Computed values

Task: estimate the PBE0-D3(BJ)//ωB97X-D3(BJ) result for the gas-phase ion-pair formation e⁻ + Rh(hfac)(C2H4)2 → Rh(C2H4)2⁺ + hfac⁻ + e⁻ (hfac: hexafluoroacetylacetonato) (remark: not checked against measurements; a ground state's spin is unsure).
Answer: thermodynamic energy threshold E_thr at 0 K 6.90 eV